Calculated properties

Zn$_{2}$CuMn (space group Fm-3m, #225) by r²SCAN => interband ε2 (3 eV) 9.0, interband ε2 (5 eV) 10